First-principles data

Compound; Space group; Case; Method; Remark; γ_surf [J/m²]
Ir2B3(10-10) slab; P63/mmc; 10.7 Å thick film; HSE06; doubtful: it includes the strain energy of another functional's geometry; 1.80
CaAg2In(110) slab; Fm-3m; 9.8 Å thick film; PET-OMAD-S (machine-learned potential); -; 0.67
La3Ni(100) slab; Pnma; 7.0 Å thick film; AM05; doubtful: it includes the strain energy of another functional's geometry; 1.12
CaMg4Au2(001) slab; P42/mnm; 6.7 Å thick film; vdW-DF-cx; doubtful: it includes the strain energy of another functional's geometry; 1.18